Q: What does r²SCAN give for TaNb4Al [No. 12]?
A: The R(450 nm) is 54 %, the R(550 nm) is 60 %, the R(633 nm) is 64 % and the R(650 nm) is 64 %.

Task: estimate the HSE result for Sr8Ru3N8 [C2/m].
Answer: size of the largest magnetic moment inside any ruthenium atomic sphere 0.42 Bohr magnetons and size of the largest magnetic moment inside any nitrogen atomic sphere 0.14 Bohr magnetons

Task: estimate the r²SCAN result for Ti2Nb3Al3 [No. 47].
Answer: resistivity–mean free path product along the worst axis 17.5 ×10⁻¹⁶ Ω m²

Q: What does r²SCAN give for La3YMg [No. 12]?
A: The unscreened plasma frequency is 2.29 eV, the Fermi-surface rms average of v_F is 2.52 ×10⁵ m/s, the bulk resistivity × electron mean free path is 25.5 ×10⁻¹⁶ Ω m², the lowest plasma frequency ω_p is 1.92 eV, the Drude plasma energy (maximum over directions) is 2.61 eV and the ρλ along the most favorable axis is 19.3 ×10⁻¹⁶ Ω m².

Q: What does r²SCAN give for Ca2AgGa7 [P4mm]?
A: The unscreened Drude plasma frequency ħω_p is 5.14 eV, the lowest unscreened intraband plasma energy over electric-field directions is 1.62 eV, the lowest bulk plasmon energy is 13.03 eV, the −ε_1/ε_2 at 633 nm is 0.08, the α_s (opaque sample) is 37 % and the light transmittance τ_v of a 10 nm layer is 15 %.

Q: What does r²SCAN give for LaRh2Al2 [No. 139]?
A: The V/N is 19 Å^3/atom.

Q: What does r²SCAN give for Ag3IrO4 [No. 91]?
A: The average QTAIM atomic volume of Ag is 17.8 Å³, the average QTAIM atomic volume of Ir is 11.4 Å³ and the average QTAIM atomic volume of O is 10.8 Å³.

Task: estimate the r2SCAN+rVV10 result for C9H5O5Re [No. 2].
Answer: formation energy -0.5 eV atom⁻¹

Task: estimate the r2SCAN+U result for Ba2FeOsO6 [R-3m].
Answer: 2p orbital population per O atom (occupied states) 5.1 and occupied O 2p band centre relative to the VBM -3.62 eV

Task: estimate the r²SCAN result for La2Ni4Sb3As [No. 115].
Answer: La 5d contribution to N(E_F) in states per eV per La atom 0.32, La 4f contribution to N(E_F) in states per eV per La atom 0.076, Ni 3d contribution to N(E_F) in states per eV per Ni atom 0.45, Sb 5s contribution to N(E_F) in states per eV per Sb atom 0.020, Sb 5p contribution to N(E_F) in states per eV per Sb atom 0.24 and As 4s contribution to N(E_F) in states per eV per As atom 0.030

Task: estimate the r²SCAN result for LiGaCl3 [No. 62].
Answer: single-crystal elastic constant C44 8.9 GPa, single-crystal elastic constant C55 10.5 GPa and single-crystal elastic constant C66 10.9 GPa

Task: estimate the r²SCAN result for SrTiPt2Al [No. 119].
Answer: nearest-neighbour bond length d(Pt–Al) 2.57 Å, nearest-neighbour bond length d(Ti–Pt) 2.57 Å and nearest-neighbour bond length d(Sr–Pt) 3.28 Å

Q: What does HSE give for BaYAgTe2Se [No. 12]?
A: The computed energy band gap is 1.4 eV.

Task: estimate the r²SCAN result for Ni5Pt6Ga [No. 65].
Answer: average Bader charge of Ni 0.42 e, average Bader charge of Pt -0.50 e and average Bader charge of Ga 0.90 e

Task: estimate the r²SCAN result for Ti2Pd8Au [No. 12].
Answer: Ti 3d contribution to N(E_F) in states per eV per Ti atom 1.13, Pd 4d contribution to N(E_F) in states per eV per Pd atom 0.29 and Au 5d contribution to N(E_F) in states per eV per Au atom 0.17

Task: estimate the r²SCAN result for Hf2C [No. 62].
Answer: real relative permittivity (n² − k²) at 633 nm 1.2 and imaginary part of the dielectric function at 633 nm 11